a 2-atom Bi cluster on θ-TaN(0001) with a full layer of NH in the sites of the next N (lowest-energy geometry found, no chemical reaction with the support) was studied in DFT (PBEsol) (remark: the same calculation in r2SCAN+rVV10 missed its lab check; an idealized termination), where its Eb/n relative to isolated gas-phase atoms (positive = bound) equals 1.69 eV. Within r2SCAN meta-GGA, the 11 O atoms (those within 4 Å of the defect) at an O vacancy (charge 0; the missing O was bonded to 1 In, 1 Ga and 1 Zn; nearest metals Ga at 1.6 Å, Zn at 1.8 Å, In at 2.5 Å, Zn at 3.2 Å and Ga at 3.3 Å) in amorphous InGaZnO_x (In/Ga/Zn molar ratio 1/2/1) (remark: not checked against measurements; a learned potential made the glass) is found to have a mean O 1s ΔBE (initial state, same atoms, defective minus defect-free) of 0.04 eV. Ca diffusion via vacancies in Al3Sc [Pm-3m] (on the Al sublattice, in a pair with one Al vacancy) was studied in RPBE on r²SCAN geometries (remark: not checked against measurements), where its vacancy–solute binding energy, positive for attraction equals 0.46 eV. Within HSE06 hybrid DFT, H interstitial near the nitrided SiO2–4H-SiC(11-20) interface (interface 1, site 3.7 Å inside 4H-SiC, bonding (1C, 1Si) at +1 and 3Si at -1) (remark: one site in one model) is found to have a net spin polarization N↑ − N↓ in charge state 0 of 1 μ_B, a minimum bond length at the H atom (H–C bond), charge state 0 of 1.084 Å, a Q(H) from IAO analysis, charge state 0 of 0.12 e and a maximum Hirshfeld spin moment on a single atom (Si), charge state 0 of 0.29 μ_B. Within DD-r²SCAN, a nearest-neighbor Ga_Si–Sn_Si pair in diamond cubic Si [Fd-3m] (minimum-energy configuration at every charge state) is found to have a relaxation volume for q = +1, EF at the VBM of 14.6 Å3, a relaxation volume in charge state +1 with the Fermi level at the conduction band minimum of 11.9 Å3, a linear strain dependence of the formation energy under in-plane biaxial tension on (001), defect charge +1, Fermi level pinned at the valence band edge of -114 meV/%, a strain sensitivity of the defect formation energy under [110] uniaxial tensile stress, signed minimum over orientations (q = +1, Fermi level at VBM) of -108 meV/% and a max. dE_f/dε over orientations (uniaxial stress ∥ [110], tensile ε > 0, q = +1, EF = E_VBM) of 0 meV/%. Within r2SCAN meta-GGA, an O atom (bonded to 2 In and 2 Zn; 3.22 Å from the defect) at an O vacancy holding two H (charge 0; as one H on metal and a hydroxyl; the missing O was bonded to 3 In; nearest metals In at 2.0 Å, In at 2.2 Å, In at 2.3 Å, Zn at 3.0 Å and In at 3.2 Å) in InGaZnO4 with an amorphous structure (remark: not checked against measurements; a learned potential made the glass; includes a lasting rearrangement of the glass; with the core hole its sign may differ) is found to have an initial-state contribution to the O 1s binding energy shift from the average over O atoms in the defect-free film of 0.31 eV and an O 1s binding energy shift in the initial-state approximation, relative to the same atom without the defect of 0.23 eV. A C atom (in C4H10Al; bonded to 3 H and C; 2.5 Å above the adsorbate-free surface's top heavy atom) of reacted AlEt3 (split into C4H10Al (on Ga and O) and C2H5 (on Ga)) on adsorbate-free β-Ga2O3(010) (surface coverage 0.73 nm⁻²) was studied in r²SCAN ΔSCF on r²SCAN+rVV10 geometries (remark: its lab check passed, but had no case like this; the surface is metastable, as it has a lower form; other products may be lower), where its C 1s binding energy (referenced to the vacuum level of the adsorbate-free surface, calibrated to one measured line) equals 290.05 eV. Within r²SCAN on r²SCAN+rVV10 geometries, a Si atom (bonded to 3 Co of the surface) of reacted SiI4 (split into Si (on Co) and 4 × I (on Co)) on pristine Co(0001) (surface coverage 1.19 nm⁻²) (remark: other products may be lower) is found to have a ground-state QTAIM charge of Si of 0.36 e, a final-state partial charge on Si from Bader analysis, including the charge of the core hole of -0.24 e, a ground-state spin moment on the silicon atom of -0.14 μ_B, a spin magnetic moment localised on the silicon site with the core-level vacancy present of -0.08 μ_B and an adsorbate Bader electron gain in the core-hole state (overstates charge transfer) of 1.53. a zero-bias junction of FE ZrO2(001) (Pca2_1) with Ti-terminated TiN(111) on both sides (8 cation planes thick, rock-salt TiN strained to fit the film, abrupt single-domain model, polarization counted from cubic fluorite, with 1 O added for each outermost cation at its top interface, polarized toward the top interface) was studied in TASK on r²SCAN+rVV10 geometries (remark: the same calculation in HSE06 missed its lab check), where its Φn (P pointing away from the interface) equals 1.16 eV, its EC − EF at the interface that the polarisation points towards equals 1.40 eV, its hole barrier height for polarization directed away from the interface equals 4.00 eV and its φBp at the interface where P points from the film into the electrode equals 3.76 eV. Within DD-r²SCAN, Mo_i in zinc-blende GaAs (total magnetic moment 2 μB for q = +2 and 1 μB for q = +1) is found to have a (+2/+1) thermodynamic transition level above the valence band edge of 0.37 eV and a (+2/+1) thermodynamic transition level below the conduction band edge of 0.97 eV. The (01-12) surface of WC [P-6m2] (WC-type structure, 16.1 Å slab, relaxed in the 1×1 cell, cut between atomic planes 0.41 Å apart, with C outermost on one side and W on the other, on the side cut with W outermost, for the W atom 1.07 Å below the outermost atom) was studied in r2SCAN meta-GGA (remark: r2SCAN probably overstates the clean faces' magnetism), where its out-of-plane displacement Δz from the bulk site (positive outward) equals 0.02 Å, its lateral displacement relative to the bulk-terminated position equals 0.02 Å, its Bader charge equals 1.01 e, its minimum W-C distance equals 2.195 Å and its magnetic moment on the atom equals 0.03 μ_B. In_Hf near the a-HfO2/a-InGaZn4O7 interface (layer: amorphous HfO2, distance from interface 2: 0.6 Å, bonded atoms: 7 O) was studied in TASK (remark: one site in one model; involves a charge at which the stack's own anions bond to each other; not converged with the cell's size; the same calculation in HSE06 missed its lab check), where its thermodynamic charge-state transition energy (+1/-1) measured from the valence band top of amorphous InGaZn4O7 equals 0.38 eV.